Calculated properties

crystal, system, theory, remark, result
amorphous Ga-Zn oxide (Ga:Zn = 1:2), "H atom (neighbours Zn at 1.68 Å (which has 3 O), Zn at 1.85 Å (4 O); nearest O at 2.51 and 2.54 Å) with the most spin in its sphere at interstitial H (charge 0; as H on metal; nearest metals Zn at 1.7 Å, Zn at 1.9 Å, Ga at 2.9 Å, Zn at 3.6 Å and Ga at 3.7 Å)", HSE06 on r2SCAN geometries, a learned potential made the glass; the structure isn't a minimum in HSE06; this form is never the stable one in HSE06, isotropic hyperfine constant A_iso of ¹H 798 MHz; principal ¹H hyperfine coupling constant of least magnitude 796 MHz; ¹H HFCC (intermediate-magnitude principal component) 798 MHz; A_max(¹H) (hyperfine principal value of largest magnitude) 801 MHz
amorphous-phase Ga2O3, "H atom (neighbours Ga at 1.56 Å (which has 2 O); nearest O at 2.41 and 2.59 Å) at an O vacancy holding one H (charge 0; as H on metal; the missing O was bonded to 3 Ga; nearest metals Ga at 1.1 Å, Ga at 1.8 Å, Ga at 3.0 Å, Ga at 3.5 Å and Ga at 3.7 Å)", LAK on r2SCAN geometries, not checked against measurements; a learned potential made the glass; this form is never the stable one in HSE06, isotropic hyperfine constant A_iso of ¹H 303 MHz; principal ¹H hyperfine coupling constant of least magnitude 300 MHz; ¹H HFCC (intermediate-magnitude principal component) 304 MHz; A_max(¹H) (hyperfine principal value of largest magnitude) 306 MHz
amorphous-phase InGaZnO4, "H atom (neighbours Zn at 1.75 Å (which has 3 O), In at 2.13 Å (5 O); nearest O at 2.59 and 2.70 Å; H at 1.91 Å) at an O vacancy holding two H (charge +1; as two H on metals; the missing O was bonded to 3 In and 1 Zn; nearest metals Zn at 1.7 Å, In at 2.3 Å, In at 2.3 Å, In at 2.5 Å and Zn at 3.0 Å)", HSE06 on r2SCAN geometries, a learned potential made the glass; the structure isn't a minimum in HSE06; this form is never the stable one in HSE06, isotropic hyperfine constant A_iso of ¹H 551 MHz; principal ¹H hyperfine coupling constant of least magnitude 549 MHz; ¹H HFCC (intermediate-magnitude principal component) 551 MHz; A_max(¹H) (hyperfine principal value of largest magnitude) 553 MHz
amorphous gallium-zinc oxide (2:1 Ga:Zn), "H atom (neighbours Zn at 1.74 Å (which has 4 O), Zn at 1.79 Å (3 O), Zn at 2.07 Å (4 O); nearest O at 2.46 and 2.54 Å) at interstitial H (charge 0; as H on metal; nearest metals Zn at 1.7 Å, Zn at 1.8 Å, Zn at 2.1 Å, Ga at 3.3 Å and Ga at 3.5 Å)", r²SCAN, a learned potential made the glass; this form is never the stable one in HSE06, isotropic hyperfine constant A_iso of ¹H 437 MHz; principal ¹H hyperfine coupling constant of least magnitude 436 MHz; ¹H HFCC (intermediate-magnitude principal component) 437 MHz; A_max(¹H) (hyperfine principal value of largest magnitude) 439 MHz
amorphous In-Ga-Zn-O (In:Ga:Zn = 3:1:2), "H atom (neighbours Zn at 1.72 Å (which has 4 O), Zn at 1.89 Å (5 O); nearest O at 2.04 and 2.38 Å) with the most spin in its sphere at interstitial H (charge 0; as H on metal; nearest metals Zn at 1.7 Å, Zn at 1.9 Å, Zn at 2.7 Å, In at 3.0 Å and Zn at 3.1 Å)", r²SCAN, a learned potential made the glass; the structure isn't a minimum in HSE06; this form is never the stable one in HSE06, isotropic hyperfine constant A_iso of ¹H 833 MHz; principal ¹H hyperfine coupling constant of least magnitude 830 MHz; ¹H HFCC (intermediate-magnitude principal component) 831 MHz; A_max(¹H) (hyperfine principal value of largest magnitude) 837 MHz
amorphous gallium-zinc oxide (5:1 Ga:Zn), "H atom (neighbours Ga at 1.61 Å (which has 3 O), Zn at 1.85 Å (4 O); nearest O at 2.41 and 2.73 Å) at an O vacancy holding one H (charge 0; as H on metal; the missing O was bonded to 2 Ga and 1 Zn; nearest metals Ga at 1.6 Å, Ga at 1.8 Å, Zn at 2.2 Å, Ga at 2.9 Å and Ga at 3.1 Å)", r²SCAN, not checked against measurements; a learned potential made the glass; it may ionize in a larger cell; this form is never the stable one in HSE06, isotropic hyperfine constant A_iso of ¹H 211 MHz; principal ¹H hyperfine coupling constant of least magnitude 206 MHz; ¹H HFCC (intermediate-magnitude principal component) 209 MHz; A_max(¹H) (hyperfine principal value of largest magnitude) 218 MHz
amorphous gallium-zinc oxide (1:5 Ga:Zn), "H atom (neighbours Zn at 1.73 Å (which has 4 O), Zn at 1.79 Å (4 O); nearest O at 2.27 and 2.48 Å) with the most spin in its sphere at interstitial H (charge 0; as H on metal; nearest metals Zn at 1.7 Å, Zn at 1.8 Å, Zn at 2.4 Å, Zn at 2.7 Å and Zn at 3.4 Å)", r²SCAN, a learned potential made the glass; the structure isn't a minimum in HSE06; this form is never the stable one in HSE06, isotropic hyperfine constant A_iso of ¹H 616 MHz; principal ¹H hyperfine coupling constant of least magnitude 614 MHz; ¹H HFCC (intermediate-magnitude principal component) 616 MHz; A_max(¹H) (hyperfine principal value of largest magnitude) 617 MHz
amorphous In-Ga-Zn-O (In:Ga:Zn = 1:1:4), "H atom (neighbours Zn at 1.67 Å (which has 3 O), Zn at 1.70 Å (4 O); nearest O at 2.57 and 2.63 Å) at interstitial H (charge 0; as H on metal; nearest metals Zn at 1.7 Å, Zn at 1.7 Å, Zn at 3.3 Å, Ga at 3.4 Å and In at 3.5 Å)", HSE06 on r2SCAN geometries, a learned potential made the glass; the structure isn't a minimum in HSE06; this form is never the stable one in HSE06, isotropic hyperfine constant A_iso of ¹H 597 MHz; principal ¹H hyperfine coupling constant of least magnitude 595 MHz; ¹H HFCC (intermediate-magnitude principal component) 596 MHz; A_max(¹H) (hyperfine principal value of largest magnitude) 599 MHz
amorphous indium-zinc oxide (1:2 In:Zn), H that isn't a hydroxyl's at interstitial H (charge 0; with a neutral H atom or a hole on O), HSE06 on r2SCAN geometries, a learned potential made the glass; such forms are almost never the stable ones; some sites aren't minima in HSE06; most sites ionize in HSE06, "average isotropic ¹H hyperfine coupling constant over 12 sites 791 MHz; lowest ¹H A_iso among 12 sites 486 MHz; isotropic ¹H HFCC (max. of 12 sites) 1210 MHz; ¹H isotropic hyperfine coupling (A_iso) scatter (1σ, N = 12 sites) 180 MHz; isotropic ¹H hyperfine coupling (mean over the 4 sites where it's bonded to 1 In and 1 Zn) 801 MHz; isotropic ¹H hyperfine coupling (mean over the 4 sites where it's bonded to 2 Zn) 652 MHz"
amorphous In-Ga-Zn-O (In:Ga:Zn = 1:2:1), "H atom (neighbours Zn at 1.70 Å (which has 4 O); nearest O at 2.33 and 2.47 Å) with the most spin in its sphere at interstitial H (charge 0; as H on metal; nearest metals Zn at 1.7 Å, Ga at 2.5 Å, Ga at 2.8 Å, Ga at 2.9 Å and In at 2.9 Å)", HSE06 on r2SCAN geometries, a learned potential made the glass; this form is never the stable one in HSE06, isotropic hyperfine constant A_iso of ¹H 1082 MHz; principal ¹H hyperfine coupling constant of least magnitude 1080 MHz; ¹H HFCC (intermediate-magnitude principal component) 1082 MHz; A_max(¹H) (hyperfine principal value of largest magnitude) 1084 MHz
amorphous In-Ga-Zn oxide (In:Ga:Zn = 1:4:1), "H atom (neighbours Ga at 1.62 Å (which has 3 O), Ga at 1.81 Å (4 O); nearest O at 2.55 and 2.64 Å; H at 2.25 Å) at an O vacancy holding two H (charge +1; as two H on metals; the missing O was bonded to 3 Ga and 1 Zn; nearest metals Ga at 1.8 Å, Ga at 2.0 Å, Ga at 2.4 Å, Zn at 2.5 Å and Ga at 3.5 Å)", r²SCAN, a learned potential made the glass; the structure isn't a minimum in HSE06; this form is never the stable one in HSE06, isotropic hyperfine constant A_iso of ¹H 27.4 MHz; principal ¹H hyperfine coupling constant of least magnitude 22.9 MHz; ¹H HFCC (intermediate-magnitude principal component) 23.8 MHz; A_max(¹H) (hyperfine principal value of largest magnitude) 35.3 MHz
amorphous In-Zn oxide (In:Zn = 1:1), "H atom (neighbours Zn at 1.72 Å (which has 4 O), Zn at 1.78 Å (4 O), In at 2.43 Å (5 O); nearest O at 2.49 and 2.52 Å) at interstitial H (charge 0; as H on metal; nearest metals Zn at 1.7 Å, Zn at 1.8 Å, In at 2.4 Å, Zn at 3.2 Å and In at 3.3 Å)", r²SCAN, a learned potential made the glass; the structure isn't a minimum in HSE06; this form is never the stable one in HSE06, isotropic hyperfine constant A_iso of ¹H 463 MHz; principal ¹H hyperfine coupling constant of least magnitude 462 MHz; ¹H HFCC (intermediate-magnitude principal component) 463 MHz; A_max(¹H) (hyperfine principal value of largest magnitude) 464 MHz
amorphous In-Ga-Zn-O (In:Ga:Zn = 2:1:1), "H atom (neighbours In at 1.86 Å (which has 4 O); nearest O at 2.43 and 2.69 Å) with the most spin in its sphere at interstitial H (charge 0; as H on metal; nearest metals In at 1.9 Å, Ga at 2.5 Å, In at 3.0 Å, Zn at 3.2 Å and In at 3.3 Å)", r²SCAN, a learned potential made the glass; the structure isn't a minimum in HSE06; this form is never the stable one in HSE06, isotropic hyperfine constant A_iso of ¹H 665 MHz; principal ¹H hyperfine coupling constant of least magnitude 664 MHz; ¹H HFCC (intermediate-magnitude principal component) 665 MHz; A_max(¹H) (hyperfine principal value of largest magnitude) 667 MHz
amorphous indium-zinc oxide (1:5 In:Zn), "H atom (neighbours Zn at 1.67 Å (which has 3 O), Zn at 1.68 Å (3 O); nearest O at 2.27 and 2.49 Å) at interstitial H (charge 0; as H on metal; nearest metals Zn at 1.7 Å, Zn at 1.7 Å, In at 2.8 Å, Zn at 3.0 Å and In at 3.0 Å)", LAK on r2SCAN geometries, a learned potential made the glass; the structure isn't a minimum in HSE06; this form is never the stable one in HSE06, isotropic hyperfine constant A_iso of ¹H 235 MHz; principal ¹H hyperfine coupling constant of least magnitude 235 MHz; ¹H HFCC (intermediate-magnitude principal component) 235 MHz; A_max(¹H) (hyperfine principal value of largest magnitude) 236 MHz
amorphous In-Ga-Zn-O (In:Ga:Zn = 1:3:2), "H atom (neighbours Ga at 1.56 Å (which has 3 O), Zn at 1.92 Å (3 O); nearest O at 2.51 and 2.71 Å) at an O vacancy holding two H (charge +1; as two H on metals; the missing O was bonded to 1 In, 1 Ga and 2 Zn; nearest metals Ga at 1.7 Å, Zn at 1.9 Å, Zn at 2.3 Å, In at 2.8 Å and Zn at 3.5 Å)", LAK on r2SCAN geometries, a learned potential made the glass; this form is never the stable one in HSE06, isotropic hyperfine constant A_iso of ¹H 51.8 MHz; principal ¹H hyperfine coupling constant of least magnitude 47.9 MHz; ¹H HFCC (intermediate-magnitude principal component) 50.1 MHz; A_max(¹H) (hyperfine principal value of largest magnitude) 57.4 MHz
amorphous In-Ga-Zn-O (In:Ga:Zn = 4:2:3), H that isn't a hydroxyl's at interstitial H (charge 0; with a neutral H atom or a hole on O), r²SCAN, a learned potential made the glass; such forms are almost never the stable ones; most sites ionize in HSE06, "average isotropic ¹H hyperfine coupling constant over 4 sites 845 MHz; lowest ¹H A_iso among 4 sites 595 MHz; isotropic ¹H HFCC (max. of 4 sites) 996 MHz; ¹H isotropic hyperfine coupling (A_iso) scatter (1σ, N = 4 sites) 177 MHz"
amorphous In-Ga-Zn oxide (In:Ga:Zn = 1:1:2), "H atom (neighbours Zn at 2.20 Å (which has 4 O), In at 2.25 Å (5 O); nearest O at 1.83 and 2.63 Å; H at 0.787 Å) at an O vacancy holding two H (charge +1; as H2; the missing O was bonded to 2 In and 2 Zn; nearest metals In at 2.1 Å, Zn at 2.3 Å, In at 2.6 Å, Zn at 3.0 Å and Ga at 3.4 Å)", r²SCAN, not checked against measurements; a learned potential made the glass; it may ionize in a larger cell; this form is never the stable one in HSE06, isotropic hyperfine constant A_iso of ¹H 135 MHz; principal ¹H hyperfine coupling constant of least magnitude 133 MHz; ¹H HFCC (intermediate-magnitude principal component) 135 MHz; A_max(¹H) (hyperfine principal value of largest magnitude) 138 MHz
amorphous indium-zinc oxide (1:3 In:Zn), "H atom (neighbours Zn at 1.68 Å (which has 4 O), Zn at 2.00 Å (5 O), Zn at 2.24 Å (4 O); nearest O at 2.14 and 2.21 Å) with the most spin in its sphere at interstitial H (charge 0; as H on metal; nearest metals Zn at 1.7 Å, Zn at 2.0 Å, Zn at 2.2 Å, Zn at 2.7 Å and Zn at 2.8 Å)", HSE06 on r2SCAN geometries, a learned potential made the glass; the structure isn't a minimum in HSE06; this form is never the stable one in HSE06, isotropic hyperfine constant A_iso of ¹H 905 MHz; principal ¹H hyperfine coupling constant of least magnitude 901 MHz; ¹H HFCC (intermediate-magnitude principal component) 904 MHz; A_max(¹H) (hyperfine principal value of largest magnitude) 910 MHz
amorphous gallium-zinc oxide (1:1 Ga:Zn), "H atom (neighbours Zn at 1.68 Å (which has 3 O), Ga at 2.08 Å (4 O); nearest O at 2.41 and 2.53 Å; H at 1.52 Å) with the most spin in its sphere at an O vacancy holding two H (charge +1; as two H on metals; the missing O was bonded to 2 Ga and 1 Zn; nearest metals Ga at 2.0 Å, Zn at 2.0 Å, Ga at 2.4 Å, Zn at 3.1 Å and Ga at 3.2 Å)", LAK on r2SCAN geometries, a learned potential made the glass; the structure isn't a minimum in HSE06; this form is never the stable one in HSE06, isotropic hyperfine constant A_iso of ¹H 608 MHz; principal ¹H hyperfine coupling constant of least magnitude 604 MHz; ¹H HFCC (intermediate-magnitude principal component) 607 MHz; A_max(¹H) (hyperfine principal value of largest magnitude) 612 MHz
amorphous In-Ga-Zn-O (In:Ga:Zn = 3:2:1), "H atom (neighbours Zn at 1.67 Å (which has 4 O); nearest O at 2.22 and 2.55 Å) with the most spin in its sphere at interstitial H (charge 0; as H on metal; nearest metals Zn at 1.7 Å, Zn at 2.3 Å, Ga at 2.9 Å, Ga at 3.2 Å and Ga at 3.3 Å)", HSE06 on r2SCAN geometries, a learned potential made the glass; the structure isn't a minimum in HSE06; this form is never the stable one in HSE06, isotropic hyperfine constant A_iso of ¹H 913 MHz; principal ¹H hyperfine coupling constant of least magnitude 910 MHz; ¹H HFCC (intermediate-magnitude principal component) 913 MHz; A_max(¹H) (hyperfine principal value of largest magnitude) 916 MHz
amorphous In-Ga-Zn oxide (In:Ga:Zn = 4:1:1), "H atom (neighbours Zn at 1.75 Å (which has 4 O), Ga at 1.80 Å (4 O), In at 2.40 Å (4 O); nearest O at 2.52 and 2.55 Å) at an O vacancy holding one H (charge 0; as H on metal; the missing O was bonded to 2 In, 1 Ga and 1 Zn; nearest metals Zn at 1.9 Å, In at 1.9 Å, Zn at 2.7 Å, In at 2.7 Å and In at 3.5 Å)", HSE06 on r2SCAN geometries, not checked against measurements; a learned potential made the glass; it may ionize in a larger cell; this form is never the stable one in HSE06, isotropic hyperfine constant A_iso of ¹H 33 MHz; principal ¹H hyperfine coupling constant of least magnitude 31.2 MHz; ¹H HFCC (intermediate-magnitude principal component) 31.5 MHz; A_max(¹H) (hyperfine principal value of largest magnitude) 36.4 MHz
amorphous indium-gallium oxide (1:2 In:Ga), "H atom (neighbours In at 2.05 Å (which has 6 O), In at 2.19 Å (5 O); nearest O at 1.81 and 2.40 Å) at an O vacancy holding two H (charge +1; as two H on metals; the missing O was bonded to 1 In and 2 Ga; nearest metals Ga at 1.8 Å, In at 2.4 Å, In at 3.1 Å, Ga at 3.3 Å and Ga at 3.4 Å)", HSE06 on r2SCAN geometries, a learned potential made the glass; this form is never the stable one in HSE06, isotropic hyperfine constant A_iso of ¹H 757 MHz; principal ¹H hyperfine coupling constant of least magnitude 752 MHz; ¹H HFCC (intermediate-magnitude principal component) 757 MHz; A_max(¹H) (hyperfine principal value of largest magnitude) 762 MHz
amorphous In-Ga oxide (In:Ga = 1:1), "H atom (neighbours Ga at 1.64 Å (which has 4 O), In at 2.14 Å (5 O); nearest O at 2.49 and 2.56 Å) at an O vacancy holding one H (charge 0; as H on metal; the missing O was bonded to 1 In and 2 Ga; nearest metals In at 1.6 Å, Ga at 2.0 Å, Ga at 2.7 Å, Ga at 3.5 Å and In at 3.7 Å)", HSE06 on r2SCAN geometries, not checked against measurements; a learned potential made the glass; this form is never the stable one in HSE06, isotropic hyperfine constant A_iso of ¹H 12.8 MHz; principal ¹H hyperfine coupling constant of least magnitude 10.8 MHz; ¹H HFCC (intermediate-magnitude principal component) 11.4 MHz; A_max(¹H) (hyperfine principal value of largest magnitude) 16.3 MHz
amorphous In-Ga-Zn-O (In:Ga:Zn = 1:3:6), "H atom (neighbours Zn at 1.70 Å (which has 4 O), Zn at 1.70 Å (4 O); nearest O at 2.38 and 2.62 Å) at interstitial H (charge 0; as H on metal; nearest metals Zn at 1.7 Å, Zn at 1.7 Å, Zn at 2.6 Å, Zn at 3.3 Å and Ga at 3.4 Å)", LAK on r2SCAN geometries, a learned potential made the glass; the structure isn't a minimum in HSE06; this form is never the stable one in HSE06, isotropic hyperfine constant A_iso of ¹H 293 MHz; principal ¹H hyperfine coupling constant of least magnitude 291 MHz; ¹H HFCC (intermediate-magnitude principal component) 293 MHz; A_max(¹H) (hyperfine principal value of largest magnitude) 295 MHz
amorphous indium-gallium oxide (1:5 In:Ga), "H atom (neighbours Ga at 1.69 Å (which has 4 O), Ga at 1.82 Å (4 O); nearest O at 2.65 and 2.68 Å) at an O vacancy holding one H (charge 0; as H on metal; the missing O was bonded to 3 Ga; nearest metals Ga at 1.9 Å, Ga at 1.9 Å, Ga at 2.0 Å, Ga at 3.1 Å and Ga at 3.6 Å)", HSE06 on r2SCAN geometries, not checked against measurements; a learned potential made the glass; this form is never the stable one in HSE06, isotropic hyperfine constant A_iso of ¹H 76 MHz; principal ¹H hyperfine coupling constant of least magnitude 68.3 MHz; ¹H HFCC (intermediate-magnitude principal component) 71.0 MHz; A_max(¹H) (hyperfine principal value of largest magnitude) 88.8 MHz